First-principles data

## Ir(100)/cubic CdSe(100) interface
r²SCAN+rVV10 results
minimum interfacial distance: 2.48 Å
interface dipole (ID): -0.64 eV